DFT results

BLYP run on SrCu4Ga4 (I4/m), (100) surface, 8.3 Å film (remark: doubtful) finished: electronic density of states near the Fermi level (within about 0.2 eV) = 0.259 states/eV per atom
DFT (PBEsol) run on tetragonal TaCu2Al (P4/mmm), (1 1 0)-oriented surface, 10.1 Å thick layer finished: electronic density of states near the Fermi level (within about 0.2 eV) = 0.612 states/eV per atom
HSEsol run on rhombohedral Mg4PdAu2 (R-3m), (0001)-oriented surface, 21.9 Å thick layer finished: electronic density of states near the Fermi level (within about 0.2 eV) = 0.304 states/eV per atom
HSE06 hybrid DFT run on tetragonal Ta4WMn5 (P4/mmm) finished: electronic density of states near the Fermi level (within about 0.2 eV) = 0.229 states/eV per atom
rVV10 run on PuCoC2 (Amm2), (010) surface, 4.5 Å film finished: electronic density of states near the Fermi level (within about 0.2 eV) = 1.430 states/eV per atom, DOS spin polarization near EF = 92.86 %, largest local magnetic moment (spin contribution) = 4.681 μB
BEEF-vdW run on orthorhombic Ba3Al2Sn2 (Immm), (1 0 0)-oriented surface, 11.4 Å thick layer finished: electronic density of states near the Fermi level (within about 0.2 eV) = 0.957 states/eV per atom
HSE06 hybrid DFT run on hexagonal MgAlB4 (P6/mmm), (11-20)-oriented surface, 9.1 Å thick layer finished: electronic density of states near the Fermi level (within about 0.2 eV) = 0.134 states/eV per atom
DFT (PBEsol) run on tetragonal Mn2CoZn (P4mm), (1 1 0)-oriented surface, 6.0 Å thick layer finished: electronic density of states near the Fermi level (within about 0.2 eV) = 0.995 states/eV per atom, DOS spin polarization near EF = 37.73 %, largest local magnetic moment (spin contribution) = 3.466 μB